## GaIn<sub>3</sub>N<sub>4</sub> in Cm
HSE06 results
HSE06 Fermi surface complexity factor for electrons: 0.9
effective mass m* of electrons along the axis of smallest mass from the HSE06 hybrid functional: 0.10 m_0
m<sub>e</sub>* (HSE06, heaviest direction): 0.11 m_0
assured electron Fermi-surface complexity factor N<sub>v</sub>*K* at the HSE06 level: 0.9
assured electron density-of-states effective mass (HSE06): 0.10 m_0
smallest HSE06 direct gap between the first and second conduction bands near the band edge (up to 5 eV): 3.01 eV

## defect chalcopyrite cadmium indium telluride in I-4
HSE06 results
HSE06 Fermi surface complexity factor for electrons: 0.9
effective mass m* of electrons along the axis of smallest mass from the HSE06 hybrid functional: 0.13 m_0
m<sub>e</sub>* (HSE06, heaviest direction): 0.17 m_0
minimum vertical separation between the two lowest conduction bands near the CBM (HSE06): 0.78 eV
assured electron Fermi-surface complexity factor N<sub>v</sub>*K* at the HSE06 level: 0.9
assured electron density-of-states effective mass (HSE06): 0.14 m_0

## ZnThAsN in R-3m
HSE06 results
HSE06 Fermi surface complexity factor for electrons: 1
effective mass m* of electrons along the axis of smallest mass from the HSE06 hybrid functional: 0.31 m_0
m<sub>e</sub>* (HSE06, heaviest direction): 0.55 m_0
minimum vertical separation between the two lowest conduction bands near the CBM (HSE06): 0.38 eV
assured electron Fermi-surface complexity factor N<sub>v</sub>*K* at the HSE06 level: 1
assured electron density-of-states effective mass (HSE06): 0.44 m_0

## TlSe-type thallium indium sulfide
HSE06 results
HSE06 Fermi surface complexity factor for electrons: 1.1
effective mass m* of electrons along the axis of smallest mass from the HSE06 hybrid functional: 0.24 m_0
m<sub>e</sub>* (HSE06, heaviest direction): 0.59 m_0
minimum vertical separation between the two lowest conduction bands near the CBM (HSE06): 1.82 eV
assured electron Fermi-surface complexity factor N<sub>v</sub>*K* at the HSE06 level: 1.1
assured electron density-of-states effective mass (HSE06): 0.42 m_0

## SnTl<sub>4</sub>Se<sub>4</sub> in P2<sub>1</sub>/c
HSE06 results
HSE06 Fermi surface complexity factor for electrons: 3.5
effective mass m* of electrons along the axis of smallest mass from the HSE06 hybrid functional: 0.40 m_0
m<sub>e</sub>* (HSE06, heaviest direction): 1.53 m_0
minimum vertical separation between the two lowest conduction bands near the CBM (HSE06): 0.00 eV
assured electron Fermi-surface complexity factor N<sub>v</sub>*K* at the HSE06 level: 3.5
assured electron density-of-states effective mass (HSE06): 1.45 m_0

## AgInSiS4 in I-4
HSE06 results
HSE06 Fermi surface complexity factor for electrons: 1
effective mass m* of electrons along the axis of smallest mass from the HSE06 hybrid functional: 0.27 m_0
m<sub>e</sub>* (HSE06, heaviest direction): 0.39 m_0
minimum vertical separation between the two lowest conduction bands near the CBM (HSE06): 1.47 eV
assured electron Fermi-surface complexity factor N<sub>v</sub>*K* at the HSE06 level: 1
assured electron density-of-states effective mass (HSE06): 0.29 m_0

## Mo<sub>2</sub>TaO<sub>6</sub> in P4<sub>2</sub>/mnm
HSE06 results
remark: without spin-orbit coupling
HSE06 Fermi surface complexity factor for electrons: 0.9
effective mass m* of electrons along the axis of smallest mass from the HSE06 hybrid functional: 1.04 m_0
m<sub>e</sub>* (HSE06, heaviest direction): 1.11 m_0
minimum vertical separation between the two lowest conduction bands near the CBM (HSE06): 0.62 eV
assured electron Fermi-surface complexity factor N<sub>v</sub>*K* at the HSE06 level: 0.9
assured electron density-of-states effective mass (HSE06): 0.96 m_0

## Li<sub>2</sub>SbF<sub>5</sub> in Cm
HSE06 results
HSE06 Fermi surface complexity factor for electrons: 2.4
effective mass m* of electrons along the axis of smallest mass from the HSE06 hybrid functional: 1.379 m_0
m<sub>e</sub>* (HSE06, heaviest direction): 2.33 m_0
minimum vertical separation between the two lowest conduction bands near the CBM (HSE06): 0.46 eV
assured electron Fermi-surface complexity factor N<sub>v</sub>*K* at the HSE06 level: 1
assured electron density-of-states effective mass (HSE06): 1.62 m_0

## olivine-type SnMg<sub>2</sub>Se<sub>4</sub>
HSE06 results
HSE06 Fermi surface complexity factor for electrons: 2.8
effective mass m* of electrons along the axis of smallest mass from the HSE06 hybrid functional: 0.30 m_0
m<sub>e</sub>* (HSE06, heaviest direction): 0.88 m_0
minimum vertical separation between the two lowest conduction bands near the CBM (HSE06): 0.06 eV
assured electron Fermi-surface complexity factor N<sub>v</sub>*K* at the HSE06 level: 1
assured electron density-of-states effective mass (HSE06): 0.24 m_0

## cadmium tin diphosphide chalcopyrite
HSE06 results
HSE06 Fermi surface complexity factor for electrons: 0.9
effective mass m* of electrons along the axis of smallest mass from the HSE06 hybrid functional: 0.09 m_0
m<sub>e</sub>* (HSE06, heaviest direction): 0.09 m_0
minimum vertical separation between the two lowest conduction bands near the CBM (HSE06): 0.93 eV
assured electron Fermi-surface complexity factor N<sub>v</sub>*K* at the HSE06 level: 0.9
assured electron density-of-states effective mass (HSE06): 0.09 m_0

## Zn<sub>3</sub>K<sub>2</sub>SiAs<sub>4</sub> in C222
HSE06 results
HSE06 Fermi surface complexity factor for electrons: 1.5
effective mass m* of electrons along the axis of smallest mass from the HSE06 hybrid functional: 0.18 m_0
m<sub>e</sub>* (HSE06, heaviest direction): 1.59 m_0
minimum vertical separation between the two lowest conduction bands near the CBM (HSE06): 0.95 eV
assured electron Fermi-surface complexity factor N<sub>v</sub>*K* at the HSE06 level: 1.46
assured electron density-of-states effective mass (HSE06): 0.34 m_0

## CrAg<sub>2</sub>Cl<sub>6</sub> in P-1
HSE06 results
remark: without spin-orbit coupling
HSE06 Fermi surface complexity factor for electrons: 2.6
effective mass m* of electrons along the axis of smallest mass from the HSE06 hybrid functional: 1.25 m_0
m<sub>e</sub>* (HSE06, heaviest direction): 15.87 m_0
minimum vertical separation between the two lowest conduction bands near the CBM (HSE06): 2.48 eV
assured electron Fermi-surface complexity factor N<sub>v</sub>*K* at the HSE06 level: 2.1
assured electron density-of-states effective mass (HSE06): 2.89 m_0

## FeBrCl in P63mc
HSE06 results
remark: without spin-orbit coupling
HSE06 Fermi surface complexity factor for electrons: 1.2
effective mass m* of electrons along the axis of smallest mass from the HSE06 hybrid functional: 6.31 m_0
m<sub>e</sub>* (HSE06, heaviest direction): 32.37 m_0
minimum vertical separation between the two lowest conduction bands near the CBM (HSE06): 0.00 eV
assured electron Fermi-surface complexity factor N<sub>v</sub>*K* at the HSE06 level: 1.2
assured electron density-of-states effective mass (HSE06): 6.60 m_0

## Bi3ScMo2O12 in C2/c
HSE06 results
HSE06 Fermi surface complexity factor for electrons: 1.5
effective mass m* of electrons along the axis of smallest mass from the HSE06 hybrid functional: 2.39 m_0
m<sub>e</sub>* (HSE06, heaviest direction): 25.34 m_0
minimum vertical separation between the two lowest conduction bands near the CBM (HSE06): 0.00 eV
assured electron Fermi-surface complexity factor N<sub>v</sub>*K* at the HSE06 level: 1.5
assured electron density-of-states effective mass (HSE06): 6.26 m_0